| Crystal | Case | Theory | Remark | Result |
|---|---|---|---|---|
| gaseous Fe(C17H29)(C13H19) (C17H29 has SMILES CC(C)(C)c1cc(C(C)(C)C)[c-](C(C)(C)C)c1, C13H19 has SMILES C=C(C)[CH-]C1=CCC2CC1C2(C)C) | from the P212121 crystal, 4 f.u. per primitive cell | rev-vdW-DF2 | - | dipole moment 1.02 D; mean Fe-C bond length 2.096 Å |
| gaseous CoCp(thf) | name: (cyclopentadienyl)(tetrahydrofuran)cobalt | ωB97M-V without VV10//ωB97X-D3(BJ) | - | dipole moment 6.68 D |
| gaseous SiBr3NH2 | - | ωB97X-D3(BJ) | - | dipole moment 2.36 D |
| gaseous Y(thd)3(bipy) | from the crystal with space group P-1, Z = 2 per primitive cell, hypothetical packing taken from the Dy analogue | rev-vdW-DF2 | - | dipole moment 6.31 D; lowest harmonic wavenumber 14 cm-1; mean Y-O bond length 2.304 Å; mean Y-N bond length 2.571 Å |
| gaseous TaH(O)Cp2 | - | ωB97X-D3(BJ) | - | dipole moment 3.89 D |
| gaseous MgCp2(NH3) | name: amminebis(cyclopentadienyl)magnesium | ωB97M-V without VV10//ωB97X-D3(BJ) | - | dipole moment 4.70 D |
| gaseous W(CH3)3(NH2)3 | - | ωB97X-D3(BJ) | - | dipole moment 2.34 D |
| gaseous Zr(C11H19O2)4 (C11H19O2 has SMILES CC(C)C(=O)C=C([O-])CC(C)(C)C) | from the crystal with space group C2/c, 2 formula units per primitive cell, hypothetical packing copied from the Hf analogue | rev-vdW-DF2 | - | dipole moment 0.33 D; lowest harmonic wavenumber 8 cm-1; mean Zr-O bond length 2.197 Å |
| gaseous TeMePh | name: methyl(phenyl)tellurium | ωB97M-V without VV10//ωB97X-D3(BJ) | - | dipole moment 1.05 D |
| gaseous Ru(acac)2(NH2)2(CO) | acac: acetylacetonate | ωB97X-D3(BJ) | a species has a lower, rearranged form | dipole moment 3.96 D |
| gaseous MoO2(OH)Cl | - | ωB97X-D3(BJ) | - | dipole moment 2.73 D |
| gaseous RhH(EtCp)(CH3) | - | ωB97X-D3(BJ) | - | dipole moment 2.33 D |
| gaseous CuBr | - | ωB97X-D3(BJ) | - | dipole moment 5.46 D |
| gaseous Hf(CH3O)2Cl2 | - | ωB97X-D3(BJ) | - | dipole moment 4.16 D |
| gaseous P(NHMe)3 | name: tris(methylamino)phosphine | ωB97M-V without VV10//ωB97X-D3(BJ) | - | dipole moment 1.34 D |
| gaseous Mo((CH3)3CNH)((CH3)3CN)(N(CH3)2)2Cl | - | ωB97X-D3(BJ) | - | dipole moment 4.57 D |
| gaseous SiH(N(CH3)2)(OCH3)2 | - | ωB97X-D3(BJ) | - | dipole moment 1.06 D |
| gaseous PdCl2(tmeda) | name: dichloro(tetramethylethylenediamine)palladium | ωB97M-V without VV10//ωB97X-D3(BJ) | - | dipole moment 11.29 D |
| gaseous In(C2H5)2Cl | - | ωB97X-D3(BJ) | - | dipole moment 3.81 D |
| gaseous SiH(N(CH3)2)2(SCH3) | - | ωB97X-D3(BJ) | - | dipole moment 1.46 D |
| gaseous Ru(CH3)CpCl2(CO) | - | ωB97X-D3(BJ) | - | dipole moment 7.74 D |
| gaseous MoOCl2I2 | - | ωB97X-D3(BJ) | - | dipole moment 0.30 D |
| gaseous NbH2Cp2Cl | - | ωB97X-D3(BJ) | - | dipole moment 5.44 D |
| gaseous Fe(C8H13SeSi)(C5H5) (C8H13SeSi has SMILES C[Si](C)(C)[Se]c1ccc[cH-]1) | from the crystal with space group Pnma, 4 formula units per primitive cell | rev-vdW-DF2 | - | dipole moment 1.58 D; lowest harmonic wavenumber 18 cm-1; mean Fe-C bond length 2.032 Å |